Calculated properties

trigonal NaW3C2N2 (P-3m1, No. 164); r2SCAN (remark: the magnetic order is undecided); largest atomic moment: 0.21 μB; magnetisation: 0.00 T; size of the spin polarisation at Fermi level: 0.00 %; lead of parallel spins over the best other order: -3 meV per magnetic atom
pyrochlore Mn2Sb2O7; r2SCAN+U; largest atomic moment: 4.31 μB; magnetisation: 0.00 T; lead of parallel spins over the best other order: -5 meV per magnetic atom
tetragonal K5As4 (I4_1/a, No. 88); r2SCAN+rVV10 (remark: the magnetic order is undecided); largest atomic moment: 0.06 μB; magnetisation: 0.04 T
triclinic W7SbO24 (P-1, No. 2); r2SCAN+U; largest atomic moment: 0.65 μB; magnetisation: 0.00 T; size of the spin polarisation at Fermi level: 0.00 %
orthorhombic NiV2O6 (Pbcn, No. 60); HSEsol (remark: the magnetic order is undecided); largest atomic moment: 1.70 μB; magnetisation: 0.21 T; lead of parallel spins over the best other order: 0.0 meV per magnetic atom
orthorhombic Ti2CrTc3 (Cmmm, No. 65); r2SCAN; largest atomic moment: 0.52 μB; magnetisation: 0.02 T; size of the spin polarisation at Fermi level: 14 %
monoclinic Ni38TeO40 (Cm, No. 8); r2SCAN+U; largest atomic moment: 1.66 μB; magnetisation: 0.00 T; lead of parallel spins over the best other order: -99 meV per magnetic atom
monoclinic Ba2CoSbO6 (C2/m, No. 12); r2SCAN+U; largest atomic moment: 2.99 μB; magnetisation: 0.00 T; lead of parallel spins over the best other order: -23 meV per magnetic atom
rhombohedral NiRhO3 (R3c, No. 161); r2SCAN; largest atomic moment: 1.17 μB; magnetisation: 0.24 T; size of the spin polarisation at Fermi level: 100 %; lead of parallel spins over the best other order: 51.1 meV per magnetic atom
monoclinic Ag23SnTcSb7O32 (C2, No. 5); r2SCAN; largest atomic moment: 1.67 μB; magnetisation: 0.00 T; lead of parallel spins over the best other order: -8 meV per magnetic atom
orthorhombic MgRhVO4 (Imma, No. 74); SCAN; largest atomic moment: 1.50 μB; magnetisation: 0.00 T; lead of parallel spins over the best other order: -35 meV per magnetic atom
orthorhombic Ba2MgIr2 (Immm, No. 71); r2SCAN+rVV10 (remark: the magnetic order is undecided); largest atomic moment: 0.19 μB; magnetisation: 0.00 T; size of the spin polarisation at Fermi level: 0.00 %; lead of parallel spins over the best other order: -1.2 meV per magnetic atom
trigonal Tb4Zr2N5 (P-3m1, No. 164); r2SCAN (remark: 4f moments left out; the magnetic order is undecided); largest atomic moment: 0.15 μB; magnetisation: 0.07 T; size of the spin polarisation at Fermi level: 9 %; lead of parallel spins over the best other order: 0.0 meV per magnetic atom
monoclinic Na3Ni2TaO6 (C2/m, No. 12); r2SCAN+U+rVV10 (remark: the magnetic order is undecided); largest atomic moment: 1.69 μB; magnetisation: 0.37 T; lead of parallel spins over the best other order: 0.0 meV per magnetic atom
tetragonal CaMo6O12 (I4/m, No. 87); HSE06; largest atomic moment: 0.66 μB; magnetisation: 0.00 T; lead of parallel spins over the best other order: -4 meV per magnetic atom
orthorhombic Mg3Co2Sc2O8 (Fmmm, No. 69); HSE06; largest atomic moment: 2.59 μB; magnetisation: 0.00 T; lead of parallel spins over the best other order: -86.1 meV per magnetic atom
hexagonal Co3ZnSn2 (P-6m2, No. 187); r2SCAN; largest atomic moment: 1.55 μB; magnetisation: 0.00 T; size of the spin polarisation at Fermi level: 0.00 %; lead of parallel spins over the best other order: -17.3 meV per magnetic atom
Y4RhSe3 (I4/mmm); r2SCAN (remark: the magnetic order is undecided); largest atomic moment: 0.10 μB; magnetisation: 0.06 T; size of the spin polarisation at Fermi level: 9 %; lead of parallel spins over the best other order: 1 meV per magnetic atom
triclinic Tl2Co5O10 (P-1, No. 2); r2SCAN; largest atomic moment: 0.68 μB; magnetisation: 0.00 T; lead of parallel spins over the best other order: -20 meV per magnetic atom
orthorhombic TiFeGe (Pnma, No. 62); r2SCAN; largest atomic moment: 2.48 μB; magnetisation: 0.55 T; size of the spin polarisation at Fermi level: 43 %; lead of parallel spins over the best other order: 44 meV per magnetic atom
orthorhombic TiMnSb (Pnma, No. 62); r2SCAN; largest atomic moment: 3.46 μB; magnetisation: 0.43 T; size of the spin polarisation at Fermi level: 57 %; lead of parallel spins over the best other order: 81 meV per magnetic atom
monoclinic Li9Mo13O24 (C2/m, No. 12); r2SCAN+U; largest atomic moment: 1.75 μB; magnetisation: 0.07 T; lead of parallel spins over the best other order: -193 meV per magnetic atom
DyUO4 (Fd-3m); r2SCAN (remark: 4f moments left out); largest atomic moment: 0.91 μB; magnetisation: 0.15 T; lead of parallel spins over the best other order: 4 meV per magnetic atom
trigonal Ni6Co2O9 (P-31m, No. 162); HSE06; largest atomic moment: 1.66 μB; magnetisation: 0.00 T; lead of parallel spins over the best other order: -66 meV per magnetic atom